Simulation summary

Task: estimate the HSE06, on the structure from r2SCAN, of the electrons alone, at long wavelengths result for HfMoO₄ (space group P2/c).
Answer: refr. index 2.284 and birefringence 0.195

Q: What does HSE06, on the structure from r2SCAN+U, of the electrons alone, at long wavelengths give for Bi₂FeGaO₆ (space group R3)?
A: The refr. index is 2.391 and the birefringence is 0.093.

Task: estimate the HSE06, on the structure from r2SCAN+rVV10, of the electrons alone, at long wavelengths result for Sr₂Mn₂Sb₂O (space group P6₃/mmc).
Answer: refr. index 2.920 and birefringence 0.400

Task: estimate the r2SCANh, of the electrons alone, at long wavelengths result for ZnIn₂SnO₆ (space group Ibca).
Answer: refr. index 1.996 and birefringence 0.013

Q: What does HSE06, on the structure from r2SCAN+U, of the electrons alone, at long wavelengths give for CuGa₂O₄ (copper(II) gallate) (space group I4₁/amd)?
A: The refr. index is 2.040 and the birefringence is 0.031.

Q: What does r2SCANh, of the electrons alone, at long wavelengths give for SrZnB2O5 (space group C2/c)?
A: The refr. index is 1.738 and the birefringence is 0.040.

Q: What does r2SCAN, of the electrons alone, at long wavelengths give for Mg3V2O8 (space group Cmce)?
A: The refr. index is 1.886 and the birefringence is 0.027.

Task: estimate the r2SCAN, of the electrons alone, at long wavelengths result for ScInSe₂ (space group R3̄m).
Answer: refr. index 3.238 and birefringence 0.304

Q: What does HSE06, on the structure from r2SCAN, of the electrons alone, at long wavelengths give for CdMnSn₂O₆ (space group R3)?
A: The refr. index is 2.006 and the birefringence is 0.068.

Q: What does r2SCAN, of the electrons alone, at long wavelengths give for Föppl-structure dilithium peroxide?
A: The refr. index is 1.696 and the birefringence is 0.303.

Task: estimate the HSE06, on the structure from r2SCAN+U, of the electrons alone, at long wavelengths result for ScV₂O₆ (space group Cm).
Answer: refr. index 2.251 and birefringence 0.258

Task: estimate the r2SCAN, of the electrons alone, at long wavelengths result for Zn₄SeS₃ (space group Pmn2₁).
Answer: refr. index 2.369 and birefringence 0.028

Task: estimate the HSE06, on the structure from r2SCAN+U, of the electrons alone, at long wavelengths result for Gd₃CuO₆ (space group P1̄).
Answer: refr. index 2.177 and birefringence 0.381

Q: What does r2SCAN, of the electrons alone, at long wavelengths give for Y₆WO₁₂ (space group R3̄)?
A: The refr. index is 2.051 and the birefringence is 0.052.

Task: estimate the HSE06, on the structure from r2SCAN, of the electrons alone, at long wavelengths result for Gd₅Y₃O₁₂ (space group C2).
Answer: refr. index 1.916 and birefringence 0.003

Task: estimate the HSE06, on the structure from r2SCAN, of the electrons alone, at long wavelengths result for Sr₂GdRuO₆ (space group P2₁/c).
Answer: refr. index 2.214 and birefringence 0.015